crystal & symmetry & case & method & remark & result \\
\hline
dissociative electron capture by gaseous SbO$_2$Br to give SbO$_2$ + Br⁻ & - & - & B2GP-PLYP-D3(BJ)//ωB97X-D3(BJ) & not checked against measurements & thermodynamic threshold (T = 0 K) -1.09 eV \\
amorphous InGaZnO$_4$ cooled from the melt at 270 K/ps & - & In atom (bonded to 6 O; 3.97 Å from the defect) at an O vacancy holding one H (charge -1; as H on metal; the missing O was bonded to 2 In and 2 Ga; nearest metals Ga at 2.1 Å, In at 2.4 Å, Ga at 2.4 Å, In at 2.8 Å and In at 3.2 Å) & HSE06 on r2SCAN geometries & such values missed their lab check, which had only other elements; a learned potential made the glass; it may ionize in a larger cell; metals trap two of the electrons, and in HSE06 such forms are almost never as stable as charge +1; includes a lasting rearrangement of the glass & ¹¹⁵In C_Q 199 MHz \\
the reaction Al(CH3)2Br* → Al(CH3)Br* + CH3* on Al-terminated γ-TiAl(110) & - & - & rev-vdW-DF2 & the saddle has no imaginary mode on a rigid slab & Al-C bond length in the transition state (breaking bond) 2.43 angstrom; total net Bader charge of the adsorbed species in the TS geometry -1.14 e; ZPE correction to the forward barrier 0.00 eV \\
extra F atom at an interstitial site in an amorphous HfO$_2$ stack between TiN(001) electrodes, O-enriched by 5.2 per nm² & - & in the electrode, 2.3 Å from interface 1, 8.6×10¹³ cm⁻² & PBEsol & one site in one model; the defect moves or rebonds away from this site; only metastable here & charge state of the F atom by Bader charge partitioning -0.85 e \\
monoclinic polymorph of Hf$_{0.5}$Zr$_{0.5}$O$_2$ (space group P21/c) & - & in-plane lattice fixed to the polar phase's (011) plane at +3% biaxial strain, most stable orientation of this phase, one Hf$_{16}$Zr$_{16}$O$_{64}$ special quasirandom structure & LDA & not checked against measurements & shortest edge length of the pseudo-cubic unit cell 4.871 angstrom; median of the three pseudocubic lattice parameters 5.003 angstrom; largest of the three pseudocubic cell lengths 5.354 angstrom \\
In-Sb bond breaking by H2O in the water-solvated In(OH)$_2$(H$_2$O)-SbH$_2$ cluster model of InSb & - & hydrolyzed in pure water, 3 more waters included explicitly & PBE0-D3(BJ)/SMD//B3LYP-D4 & this method missed its lab check; the metal has fewer neighbors than in many solids, so may react far more easily than its film; the metal may hold too few waters; ωB97M-V's barriers on metals are below measured ones & largest free energy barrier at 25 °C measured from the reactants or any preceding minimum 123.3 kJ mol⁻¹; log10 of the reaction rate per bond in 1/s from the Eyring equation for pure water at 25 °C -8.8 \\
beta-trisilicon tetranitride & - & titanium–hydrogen complex (Ti$_{Si}$–H$_{i}$), charge 0, Cs symmetry, local vibrational mode: the highest of 3, mainly a stretch of N-H & r2SCAN & - & harmonic frequency ω 3307 1/cm; harmonic frequency with the defect's H replaced by D 2412 1/cm; mode wavenumber in the harmonic approximation (one N 1.03 Å from the defect's H labelled as ¹⁵N rather than ¹⁴N) 3300 1/cm \\
amorphous Ga-Zn oxide (Ga:Zn = 1:5) & - & Zn atom (bonded to 5 O; 3.87 Å from the defect) at an O vacancy holding two H (charge 0; as two H on metals; the missing O was bonded to 4 Zn; nearest metals Zn at 1.7 Å, Zn at 1.8 Å, Zn at 2.8 Å, Zn at 2.9 Å and Zn at 3.7 Å) & r2SCAN & not checked against measurements; a learned potential made the glass; with the core hole its sign may differ & initial-state Zn 1s core-level binding energy shift relative to the Zn average in the defect-free film -0.38 eV; initial-state Zn 1s core-level binding energy shift relative to the same atom in the defect-free structure -0.13 eV \\
iridium & Fm$\bar{3}$m, no. 225 & tensile loading in the [100] direction, uniaxial stress state & r2SCAN & past the first instability in r2SCAN & lateral strain ε$_{lat}$ parallel to [010] at 27.5% axial extension -5.5 %; lateral strain ε$_{lat}$ parallel to [010] at 30% axial extension -5.8 % \\
the reaction HF* → F* + H* on Mo(110) & - & - & RPBE//rev-vdW-DF2 & not checked against measurements & ΔE of reaction with adsorbates at infinite separation -1.46 eV \\
InMe3 adsorbed on bare Co(0001) & - & coverage 1.19 per nm², reacted: split into InCH3 (on Co) and 2 × CH3 (on Co), 2 In-C bonds opened & r2SCAN+rVV10 & - & change in nonlocal dispersion energy on adsorption -0.66 eV \\
LuCuSi & P63/mmc & r2SCAN structure & r2SCAN + spin-orbit coupling + Boltzmann transport with a constant relaxation time & the same calculation in r2SCAN missed its lab check on Hall coefficients for a constant mean free path; the mean Hall coefficient's sign depends on the scattering that is assumed & ordinary Hall coefficient for B ∥ a and ω$_{cτ}$ ≪ 1 at 295 K (R$_H$ < 0 for electrons) 11.7 ×10⁻¹⁰ m³/C; ordinary Hall coefficient R$_0$ in the low-field limit (T = 295 K, H ∥ c, negative for electrons) 10.8 ×10⁻¹⁰ m³/C; ordinary Hall coefficient R$_0$ in the weak-field limit at 295 K, averaged over directions (negative for electron-like carriers) 11.4 ×10⁻¹⁰ m³/C \\
gaseous Hf(NMe2)2(OMe) & - & name: bis(dimethylamido)(methoxo)hafnium & binary-encounter-Bethe (BEB) theory on Hartree-Fock orbitals with an ωB97M-V threshold & not checked against measurements; Hartree-Fock's electronic state may differ from DFT's & total electron impact ionisation cross-section at 8 eV 0.737 Å²; total electron impact ionisation cross-section at 10 eV 1.48 Å²; total electron impact ionisation cross-section at 12 eV 2.51 Å²; total electron impact ionisation cross-section at 15 eV 4.65 Å²; total electron impact ionisation cross-section at 20 eV 9.50 Å²; total electron impact ionisation cross-section at 30 eV 16.9 Å² \\
niobium(III) nitride & P$\bar{6}$m2, no. 187 & vacancy-mediated migration of cobalt, on the Nb sublattice, in a pair with one Nb vacancy & PBEsol on r2SCAN geometries & not checked against measurements & vacancy–solute binding energy, positive for attraction 0.84 eV \\
a (111) superlattice of perovskite SrTiO3 and CaHfO3 & - & 1 and 1 cation planes in turn, stress-free, space group Pc, pseudocubic axes a ≤ b ≤ c & PBEsol on r2SCAN+rVV10 geometries & this method missed its lab check & optical dielectric constant ε$_{opt}$ (E ∥ a) 5.22; clamped-ion permittivity along the b axis 5.24; ε$_∞$ (E ∥ c) 5.24 \\
amorphous mixed oxide of indium, gallium and zinc in the atomic proportions 2:1:1 & - & In atom (neighbours O at 2.05, 2.07, 2.19, 2.19 and 2.35 Å; nearest metal In at 3.21 Å; 2.08 Å from the defect) at an O vacancy (charge +2; the missing O was bonded to 1 In and 2 Ga; nearest metals In at 2.1 Å, Ga at 2.6 Å, Ga at 2.7 Å, Zn at 3.2 Å and In at 3.3 Å) & r2SCAN ΔSCF & not checked against measurements; a learned potential made the glass; without the cell's charged background, about 0.2 eV higher per unit of positive charge & In 3d binding energy relative to the average for indium in the defect-free film 0.71 eV \\
elemental silicon & Fd$\bar{3}$m, no. 227 & N substituting for Si at the (111) coherent twin boundary, charge state +1 & HSE06 on r2SCAN geometries (VASP) & not checked against measurements & E$_{seg}$ at the site nearest the fault plane, negative for binding 0.008 eV; segregation energy at the lowest-energy site near the fault (negative = bound) -0.002 eV \\
an isolated pair of neutral Nb and Re atoms & - & lowest electronic state found, spin-unrestricted & scalar-relativistic r2SCAN & - & net number of unpaired spins at a separation of 0.35 Å 0.00; net number of unpaired spins at a separation of 0.4 Å 2; net number of unpaired spins at a separation of 0.45 Å 2; net number of unpaired spins at a separation of 0.5 Å 2; net number of unpaired spins at a separation of 0.6 Å 2; net number of unpaired spins at a separation of 0.7 Å 2 \\
cleavage of the Si–O bond by aqueous F⁻ in the SiF$_3$-OSi(OSiH$_3$)$_3$ cluster model of SiO$_2$ & - & associative attack at 1 molar etchant, with 3 more water molecules included explicitly & ωB97M-V/SMD//B3LYP-D4 & this method missed its lab check & reactant complex (RC) electronic energy relative to infinitely separated reactants -50.4 kJ mol⁻¹; relative electronic energy of the first intermediate (adduct, separated reactants = 0) -124.3 kJ mol⁻¹; E$_{el}$(TS2, Si–O forming) − E$_{el}$(separated reactants) -107.6 kJ mol⁻¹; electronic energy of the second intermediate (adduct) relative to the isolated reactants -137.1 kJ mol⁻¹; E(TS3) − E(separated reactants) for the step with 3 H transfers -89.3 kJ mol⁻¹; electronic energy change from the isolated reactants to intermediate 3 (adduct) -104.9 kJ mol⁻¹ \\
antipolar orthorhombic (Pbca) HfO$_2$ with W on 12.5% of the cation sites and charge-compensating vacancies on 6.25% of the cation sites & - & zero stress, one Hf$_{26}$W$_4$O$_{64}$ special quasirandom structure (SQS) & HSE06 on r2SCAN+rVV10 geometries & not checked against measurements & computed VBM–CBM gap (counting any defect levels) 3.83 eV \\
amorphous In-Ga-Zn oxide (In:Ga:Zn = 1:3:6) & - & H atom (neighbours Ga at 1.56 Å (which has 3 O); nearest O at 2.79 and 2.86 Å) at an O vacancy holding one H (charge +1; as H on metal; the missing O was bonded to 1 In, 1 Ga and 1 Zn; nearest metals Ga at 2.0 Å, Zn at 2.3 Å, In at 2.7 Å, Zn at 3.3 Å and Zn at 3.5 Å) & LAK on r2SCAN geometries & such values missed their lab check, which had only other elements; a learned potential made the glass; includes a lasting rearrangement of the glass & ²H quadrupole coupling constant C_Q 0.078 MHz; quadrupole asymmetry parameter η 0.01 \\
Pca2_1 HfO$_2$:La with 6.25% La on the cation sublattice and 1.56% compensating plus 3.12% uncompensated V_O on the O sublattice & - & zero stress, one Hf$_{30}$La$_2$O$_{61}$ special quasirandom structure (SQS) & r2SCAN+rVV10 & - & density ρ 10.223 g/cm³; effective IR-active phonon frequency 300 1/cm \\
β-Ga$_2$O$_3$(100) slab in vacuum (6 cation layers, bulk space group C2/m) & - & indices w.r.t. 12.2×3.0×5.8 Å cell, 2×1 in-plane repeat, clean & r2SCAN+rVV10 & this method missed its lab check & interlayer relaxation between cation layers 1 and 2 relative to the bulk (numbered from the surface, averaged over both faces) -0.2 %; interlayer relaxation between cation layers 2 and 3 relative to the bulk (numbered from the surface, averaged over both faces) -1.1 %; interlayer relaxation between cation layers 3 and 4 relative to the bulk (numbered from the surface, averaged over both faces) -0.1 % \\
zincblende SiGe & - & manganese in an interstitial position (Mn$_{i}$), ordered alloy, total magnetic moment 4 μB for q = +1 and 3 μB for q = 0 & DD-r2SCAN & the spin is unsure; such values missed their lab check & E$_{em}$ for electron capture at q = +1 (vertical, if radiative) 0.19 eV; vertical photoionisation energy for electron release from charge state 0 0.38 eV; classical (Franck-Condon) emission energy for radiative hole capture at charge 0 0.72 eV; E$_{abs}$ for hole photoemission to the valence band from q = +1 (vertical) 0.91 eV \\